Calculated properties

WMo3S8 (P-6m2) by PBE+D3(BJ) -> heat of formation -1.0 eV per atom